At the DFT (r2SCAN) level, Mg4ZnO5 [I4/mmm, no. 139] (at a pressure of 3 GPa) shows a lattice thermal conductivity (κ_xx + κ_yy + κ_zz)/3 at 300 K of 25.96 W/mK, a κ_ph(300 K) perpendicular to the c axis of 29.24 W/mK and an average lattice thermal conductivity of the isotopically pure crystal at 300 K of 27.41 W/mK.
At the DFT (r2SCAN) level, Li2MgZnSb2 [P-4m2] shows a lattice thermal conductivity (κ_xx + κ_yy + κ_zz)/3 at 300 K of 4.631 W/mK, a κ_ph(300 K) perpendicular to the c axis of 4.855 W/mK, a c-axis κ_lat at 300 K of 4.184 W/mK and an average lattice thermal conductivity of the isotopically pure crystal at 300 K of 4.745 W/mK.
According to PET-OMat-S (machine-learned potential), wurtzite ZnTe [P63mc] (-1.5% uniaxial strain along [11-20]) has a lattice thermal conductivity (κ_xx + κ_yy + κ_zz)/3 at 300 K of 14.31 W/mK, a κ_ph(300 K) perpendicular to the c axis of 14.26 W/mK, a c-axis κ_lat at 300 K of 14.42 W/mK and an average lattice thermal conductivity of the isotopically pure crystal at 300 K of 14.76 W/mK. Measurements on unstrained ZnTe (F-43m) find a thermal conductivity of 0.18 W/(cm K) (300 K, lattice part). Measurements on unstrained ZnTe (cubic, F-43m) find a thermal conductivity of 0.18 W/(cm K) (300 K).
According to DFT-PBEsol, PbSb2O6-type SrSb2O6 [P-31m] has a lattice thermal conductivity (κ_xx + κ_yy + κ_zz)/3 at 300 K of 8.746 W/mK, a κ_ph(300 K) perpendicular to the c axis of 10.98 W/mK, a c-axis κ_lat at 300 K of 4.270 W/mK and an average lattice thermal conductivity of the isotopically pure crystal at 300 K of 8.793 W/mK.
According to PET-OMat-S (machine-learned potential), 8H-carborundum has a lattice thermal conductivity (κ_xx + κ_yy + κ_zz)/3 at 300 K of 309.9 W/mK, a κ_ph(300 K) perpendicular to the c axis of 349.4 W/mK, a c-axis κ_lat at 300 K of 231.0 W/mK and an average lattice thermal conductivity of the isotopically pure crystal at 300 K of 348.0 W/mK. Measurements on SiC (4H, P63mc) find a thermal conductivity of 345 W/(m K) (single crystal, along c, 300 K, semi-insulating). Measurements on SiC (6H, P63mc) find a thermal conductivity of 490 W/(m K) (single crystal, in the basal plane, 300 K, high purity). Measurements on SiC (α, P63mc) find a thermal conductivity of 490 W/(m K) (300 K).
According to DFT (r2SCAN), Zn2SeS [P-4m2] (remark: doubtful: two programs disagree under PBEsol) has a lattice thermal conductivity (κ_xx + κ_yy + κ_zz)/3 at 300 K of 18.15 W/mK, a κ_ph(300 K) perpendicular to the c axis of 18.91 W/mK, a c-axis κ_lat at 300 K of 16.65 W/mK and an average lattice thermal conductivity of the isotopically pure crystal at 300 K of 19.14 W/mK.
According to PET-OMat-S+D3(BJ) (machine-learned potential), In3AlP4 [Amm2, no. 38] has a lattice thermal conductivity (κ_xx + κ_yy + κ_zz)/3 at 300 K of 28.06 W/mK and an average lattice thermal conductivity of the isotopically pure crystal at 300 K of 28.18 W/mK.
At the DFT-PBEsol level, MgHg3Se2Te2 [Cmm2] shows a lattice thermal conductivity (κ_xx + κ_yy + κ_zz)/3 at 300 K of 0.490 W/mK and an average lattice thermal conductivity of the isotopically pure crystal at 300 K of 0.490 W/mK.
At the PET-MAD-S 1.6 (machine-learned potential) level, KAs4O6I [P6/mmm, no. 191] shows a lattice thermal conductivity (κ_xx + κ_yy + κ_zz)/3 at 300 K of 3.601 W/mK, a κ_ph(300 K) perpendicular to the c axis of 5.178 W/mK, a c-axis κ_lat at 300 K of 0.447 W/mK and an average lattice thermal conductivity of the isotopically pure crystal at 300 K of 3.603 W/mK.
According to DFT (r2SCAN), Cs2NaAlCl6 [Fm-3m, no. 225] has a lattice thermal conductivity (κ_xx + κ_yy + κ_zz)/3 at 300 K of 0.925 W/mK and an average lattice thermal conductivity of the isotopically pure crystal at 300 K of 0.927 W/mK.
At the PET-OMat-S (machine-learned potential) level, Ga2AlSb3 [I-4m2] (+3.6% uniaxial strain along [100]) shows a lattice thermal conductivity (κ_xx + κ_yy + κ_zz)/3 at 300 K of 22.14 W/mK, a κ_ph(300 K) perpendicular to the c axis of 23.80 W/mK and an average lattice thermal conductivity of the isotopically pure crystal at 300 K of 22.44 W/mK.
At the PET-OMat-S (machine-learned potential) level, delafossite copper aluminum dioxide [R-3m, no. 166] shows a lattice thermal conductivity (κ_xx + κ_yy + κ_zz)/3 at 300 K of 48.02 W/mK, a κ_ph(300 K) perpendicular to the c axis of 41.77 W/mK, a c-axis κ_lat at 300 K of 60.52 W/mK and an average lattice thermal conductivity of the isotopically pure crystal at 300 K of 48.63 W/mK. Measurements on it find a thermal conductivity of 3.5 W/(m K) (delafossite, 298 K) and a thermal conductivity of 3.5 W/(m K) (delafossite, 298 K, bulk material).